Calculated properties

ordered Mg0.25Hg0.75S0.5Te0.5 (R3m), (0001) plane strained biaxially by +1%; DFT-PBEsol; volume per atom: 29.8 Å³ per atom